Simulation summary

Compound  Case  Theory  Remark  Result
non-crystalline In–Ga–Zn oxide with [In]:[Ga]:[Zn] = 3:1:1  O atom (bonded to 3 In and 1 Ga; 3.02 Å from the defect) at an O vacancy holding two H (charge +2; as one H on metal and a hydroxyl; the missing O was bonded to 3 In and 1 Zn; nearest metals In at 2.1 Å, In at 2.2 Å, Zn at 2.7 Å, In at 2.7 Å and Zn at 2.9 Å)  HSE06 on r2SCAN geometries  such values missed their lab check; a learned potential made the glass  quadrupole coupling C_Q of ¹⁷O -1.30 MHz
hydroxylated hexagonal La₂O₃(0001) (10.0 OH/nm²)  surface O atom (bonded to 2 La, and to Si of the adsorbate; 0.1 Å above the adsorbate-free surface's top heavy atom) beside reacted SiHCl3 (split into Cl2HSi (on O) and Cl (on La)), θ = 0.83 nm⁻²  HSE06 ΔSCF on r2SCAN+rVV10 geometries  its lab check passed, but had no case like this; one of several forms of this termination; the surface is metastable, as it has a lower form; the substrate's O line converged slowly; other products may be lower; a little less sure, as it converged slowly  core-level O 1s binding-energy shift (relative to the substrate's own line) 2.46 eV